Calculated properties

Formula & Symmetry & Case & Theory & Remark & Result \\
\hline
ordered Hf0.5Zr0.5O2 & Pc & Si(Hf)–W(Hf), polar orthorhombic phase, Hf and Zr in alternate (001) planes, charge +1, spin 1/2, about C1 symmetry, nucleus: O with 1 W at 1.87 Å and 2 Zr at 2.09 to 2.16 Å, 1.87 Å from the atom with the most spin & PBEsol on HSE06 geometries & - & isotropic ¹⁷O HFCC 2.91 MHz; axial component of the ¹⁷O hyperfine tensor, (A∥ − A_iso)/2 -3.40 MHz; ¹⁷O quadrupole coupling constant 2.50 MHz; Voronoi spin population of the atom 0.018 electrons \\
alpha-aluminum oxide & - & La(Al)–O(i), charge -1, spin 1/2, about C1 symmetry, nucleus: O with 4 Al at 1.82 to 2.02 Å, 3.9 Å from the atom with the most spin & PBEsol on HSE06 geometries & this charge is never the stable one & isotropic ¹⁷O HFCC -16.8 MHz; axial component of the ¹⁷O hyperfine tensor, (A∥ − A_iso)/2 -5.10 MHz; ¹⁷O quadrupole coupling constant 1.95 MHz; Voronoi spin population of the atom 0.029 electrons \\
monoclinic zirconium dioxide & - & Ru(Zr) defect, charge 0, spin 1, about C1 symmetry, nucleus: O with 1 Ru at 2.02 Å and 2 Zr at 2.12 to 2.18 Å, 2.02 Å from the atom with the most spin & PBEsol on HSE06 geometries & - & isotropic ¹⁷O HFCC -0.79 MHz; axial component of the ¹⁷O hyperfine tensor, (A∥ − A_iso)/2 -6.04 MHz; ¹⁷O quadrupole coupling constant -4.45 MHz; Voronoi spin population of the atom 0.077 electrons \\
polar orthorhombic hafnia & Pca21 & Al(Hf)–N(O), charge +3, spin 1/2, on the O site with 3 Hf at a mean 2.10 Å, about C1 symmetry, nucleus: O with 1 N at 1.32 Å and 2 Hf at 2.16 to 2.52 Å, 1.32 Å from the atom with the most spin & hybrid DFT (HSE06) & the electron may be partly the host's own & isotropic ¹⁷O HFCC -23.6 MHz; axial component of the ¹⁷O hyperfine tensor, (A∥ − A_iso)/2 -41.2 MHz; ¹⁷O quadrupole coupling constant -11.6 MHz; asymmetry of the EFG tensor 0.33; Voronoi spin population of the atom 0.225 electrons; local s-channel spin population (PAW-sphere projection) 0.004 electrons \\
quartz (silica) & P3221 & S(O)–F(i), charge 0, spin 1/2, about C1 symmetry, nucleus: O with 2 Si at 1.61 to 1.62 Å, 2.89 Å from the atom with the most spin & r2SCAN on HSE06 geometries & in a test radical the isotropic part was over 25% off the all-electron value & isotropic ¹⁷O HFCC -11.3 MHz; axial component of the ¹⁷O hyperfine tensor, (A∥ − A_iso)/2 -6.43 MHz \\
beta-gallium(III) oxide & - & Cl(O)–Zn(Ga), charge +1, spin 1/2, on the Ga site with 4 O at a mean 1.84 Å and the O site with 3 Ga at a mean 1.91 Å, about C1 symmetry, nucleus: O with 3 Ga at 1.88 to 2.08 Å, 2.34 Å from the atom with the most spin & PBEsol on HSE06 geometries & - & isotropic ¹⁷O HFCC -35.8 MHz; axial component of the ¹⁷O hyperfine tensor, (A∥ − A_iso)/2 -47.7 MHz; ¹⁷O quadrupole coupling constant -0.45 MHz; Voronoi spin population of the atom 0.302 electrons \\